Calculated properties

According to HSE06 on r²SCAN geometries, an In atom (neighbours O at 2.08, 2.15, 2.19, 2.25 and 2.61 Å; H at 1.82 Å; nearest metal In at 3.04 Å; 1.82 Å from the defect) at interstitial H (charge -1; as H on metal; nearest metals In at 1.8 Å, In at 1.9 Å, Zn at 2.6 Å, In at 3.2 Å and Zn at 3.5 Å) in indium zinc oxide (amorphous, 2 In per 1 Zn) (remark: such values missed their lab check, which had only other elements; a learned potential made the glass; usually not the lowest form at this charge) has a ¹¹⁵In nuclear quadrupole coupling constant (C_Q) of 333 MHz and a ηQ of 0.20.

At the r²SCAN+rVV10 level, the removal of one surface atom as NbF5(g) on initially bare Nb(110), after adsorbing 6.5 F per nm² (0.92 nm² cell) (remark: not checked against measurements; an upper bound) shows an energy cost of removal at the easiest site found, with any ligands abstracted from the surface of 8.27 eV.

According to HSE06 on r²SCAN geometries, a Ga atom (with a share of the trapped electrons; neighbours O at 1.89, 1.90 and 1.97 Å; nearest metal Zn at 2.47 Å; 3.17 Å from the defect) at interstitial H (charge -1; as a hydroxyl; nearest metals Zn at 2.5 Å, Ga at 2.5 Å, Zn at 2.6 Å, Zn at 2.7 Å and Zn at 3.0 Å) in amorphous Ga-Zn oxide (Ga:Zn = 1:2) (remark: such values missed their lab check; a learned potential made the glass; metals trap two of the electrons, and in HSE06 such forms are almost never as stable as charge +1; includes a lasting rearrangement of the glass) has a NQCC C_Q for Ga-71 of -23.3 MHz and a ηQ of 0.38.

According to CCSD(T)//ωB97X-D3(BJ), gaseous SnCl3(SMe) (name: trichloro(methanethiolato)tin) (remark: not checked against measurements) has a vertical ionization energy of 9.92 eV, an adiabatic ionization energy (AIE) of 9.43 eV, a vertical electron affinity of 0.85 eV, an adiabatic electron affinity of 2.04 eV and a vertical detachment energy (VDE) of the anion of 3.37 eV.

According to RPBE//rev-vdW-DF2, IrF* → Ir* + F* on B-precovered Ir(111) (23.3 B/nm²) (1.03 nm² cell) (remark: this method puts whole depositions too far uphill; the surface itself rearranges; the search may have missed a lower arrangement of the layer) has an energy of reaction with all species adsorbed separately of -0.77 eV.

According to HSE06, Al on Si's site next to F on O's site in α-quartz SiO2 (P3221) (in its lowest form at each charge) (remark: the pair may not be bound; not checked against measurements) has a formation energy change ΔE_form at the VBM for defect charge -2 and a -1.5% hydrostatic change in cell volume of 44 meV, a formation energy change ΔE_form at the VBM for defect charge -2 and a +1.5% hydrostatic change in cell volume of -54 meV, a ΔE_form (-2% biaxial strain, (001) plane, q = -2, EF at VBM) of 113 meV, a ΔE_form (+2% biaxial strain, (001) plane, q = -2, EF at VBM) of -178 meV, a formation energy at -1% strain under [100] uniaxial stress relative to the unstrained crystal, charge state -2, energetically most favourable orientation, Fermi level at the valence band maximum of 5 meV and a formation energy at +1% strain under [100] uniaxial stress relative to the unstrained crystal, charge state -2, energetically most favourable orientation, Fermi level at the valence band maximum of -86 meV.

According to r2SCAN, Fe diffusion via vacancies in AlCTi₂ (P6₃/mmc, #194) (on Al's site, paired with a vacancy of Al) (remark: this method missed its lab check) has a diffusion activation energy at constant vacancy concentration of 0.73 eV.

At the HSE06 level, N incorporated on the Se sublattice (N_Se) in clausthalite (lead selenide) (with the pure elements as reservoirs) (remark: not checked against measurements) shows an energy of defect formation with the Fermi level at the gap centre of 3.70 eV, a thermodynamically stable charge state at EF = E_VBM + Eg/2 of -1 e and an E_f(q = -1, EF = E_VBM) of 4.06 eV.